First-principles data

- AlMn2O6P [C2, no. 5]: r2SCAN+U formation energy -2.6 eV/atom
- BaHfN2 [P4/nmm, no. 129]: r²SCAN formation energy -1.6 eV/atom
- Cl6Eu5O4Si [C2/c, no. 15]: r²SCAN mass density 5.27 g/cm^3, signed distance to the hull of all other phases (positive above) -8 meV atom⁻¹, E_coh 5.15 eV/atom
- SrMo2O7 [Fmm2]: r²SCAN formation energy -2.3 eV/atom
- CuRbS [P63/mmc, no. 194]: r2SCAN+rVV10 formation energy -0.8 eV/atom
- lithium chlorite [P42/ncm, no. 138]: r²SCAN magnetic moment per atom 0.0 μB/atom
- B2KO6Ta [Cm, no. 8]: r²SCAN formation energy -2.8 eV/atom
- La2MnTiO6 [P21/c]: PBE calculated VBM–CBM gap 0.9 eV
- BBe4Gd [P6/mmm, no. 191]: r²SCAN formation energy -0.1 eV/atom
- CrSbO4 [Cmmm], start: HSE06: G₀W₀@HSE06 G0W0 quasiparticle band gap with an HSE06 starting point 3.62 eV, minimum direct quasiparticle gap within a single spin channel (G_0W_0, HSE06 starting point) 3.81 eV, spin splitting of the conduction band edge (HSE06+G0W0) 0.00 eV, splitting between majority- and minority-spin valence band edges in HSE06-based G0W0 0.00 eV
- Cr5Cs6S8 [Cm, no. 8]: r²SCAN mass density 3.59 g/cm^3, signed distance to the hull of all other phases (positive above) 31 meV atom⁻¹, E_coh 3.48 eV/atom
- LuNi4Al [Cmmm]: r²SCAN bulk modulus B 159 GPa